First-principles data

With r2SCAN, we obtain for Co4ZnGe2 (space group R-3m) a mean Bader effective charge Q_B of Co of -0.07 e, a mean Bader effective charge Q_B of Zn of 0.31 e and a mean Bader effective charge Q_B of Ge of -0.01 e. Calculations on orthorhombic CsBrF4 (space group Immm) with r2SCAN yield a C11 of 24.6 GPa, a C12 of 8.6 GPa, a C13 of 11.3 GPa, a C22 of 31.1 GPa, a C23 of 22.0 GPa and a C33 of 48.4 GPa. With r2SCAN, we obtain for orthorhombic La2Mg5 (space group Ibam) a N_5d(E_F) of La in states/(eV·La atom) of 0.96 and a N_4f(E_F) of La in states/(eV·La atom) of 0.082. With HSE06, we obtain for monoclinic C6H14ClNO6 (space group P21) a calculated minimum direct band gap of 7.29 eV and a calculated band gap with SOC of 7.21 eV. Calculations on tetragonal Rb3Mg2Br2Cl5 (space group I4/mmm) with r2SCAN+rVV10 shifted to the HSE06 gap yield a refractive index at 589 nm (E ⊥ c) of 1.70 and a refractive index along the c axis at 589 nm of 1.72. Calculations on La2Ce2O7 (space group Fd-3m) with r2SCAN yield a mean La Bader volume of 18.8 Å^3, a mean Ce Bader volume of 16.2 Å^3 and a mean O Bader volume of 15.0 Å^3. Calculations on Ac2CdRuO6 (space group P21/c) with r2SCAN yield a magnitude of the Ru spin magnetic moment with spin-orbit coupling of 1.15 μ_B and a net spin moment with SOC of 1.99 μB per formula unit. With r2SCAN+rVV10, we obtain for triclinic C8H11N5O3 (space group P-1) a m_e* (10° from [1−11]) of 2.2 m_0, a m_e* (19° from [11−1]) of 3.8 m_0 and a m_e* (17° from [1−1−1]) of 7.0 m_0. Calculations on Y3In4 (space group R-3) with r2SCAN yield a bulk modulus K of 61 GPa. Calculations on Fischer's salt (K3Co(NO2)6) with HSE06 yield a calculated band-gap energy of 4.55 eV. With r2SCAN+rVV10, we obtain for TlCeNiSe3 (space group P21/m) a mean Tl Bader volume of 30.1 Å^3, a mean Ce Bader volume of 20.2 Å^3, a mean Ni Bader volume of 13.6 Å^3 and a mean Se Bader volume of 32.8 Å^3. With r2SCAN, we obtain for ZrCrCo4 (space group F-43m) a L* value of 82, an a* coordinate in CIELAB color space of -2, a yellowness (b*) of 3 and a CIELAB chroma of 3. With r2SCAN, we obtain for Mo2Fe21B6 (space group Fm-3m) a density of electronic states at ε_F of 0.43 per eV per atom. With r2SCAN, we obtain for orthorhombic K2BaIrO5 (space group Immm) an energy above the ground-state hull of 0.0 meV atom⁻¹, a crystal binding energy relative to isolated atoms of 4.48 eV atom⁻¹, a ρ of 5.64 g/cm³ and a heat of formation with spin-orbit effects included of -1.708 eV atom⁻¹. With r2SCAN+rVV10, we obtain for triclinic C12H30N2O14 (space group P-1) an E_form of -0.45 eV atom⁻¹. With r2SCAN, we obtain for tetragonal Sc2MnIr5B2 (space group P4/mbm) a bare plasma frequency ω_pl of 2.06 eV, a root-mean-square Fermi velocity of 2.78 ×10⁵ m/s, a ρλ of 35.1 ×10⁻¹⁶ Ω m², a minimum plasma frequency of 1.63 eV, a maximum plasma energy ħω_p of 2.73 eV and a ρ_0λ along the best axis of 19.2 ×10⁻¹⁶ Ω m².